First-principles data

Calculations on ordered In0.5Al0.5Cl3 (C2, monoclinic) ([100] axis strained uniaxially by +1%) with HSE06+D3 yield a lattice constant a of 6.288 Å, a lattice constant b of 10.73 Å, a lattice constant c of 6.397 Å, a density of 2.885 g/cm³, a mean distance to the nearest neighbour of 2.354 Å and a shortest distance from Al to its first shell of neighbours of 2.328 Å.
With DFT-PBEsol, we obtain for Mg2Pt2Ga3 (C2/m) a computed band gap of 0.00 eV.
With DFT-r2SCAN, we obtain for Ag7AuIn2Sb (Cm) a density of 10.40 g/cm³, a mean distance to the nearest neighbour of 2.921 Å, a lattice constant a of 15.28 Å, a lattice constant b of 4.144 Å, a lattice constant c of 6.844 Å and a β of the conventional cell of 106.2 °.
Calculations on Cd2InSn (P2_1/m, monoclinic) with DFT-HSE06 yield an energy of formation of 0.07 eV/atom.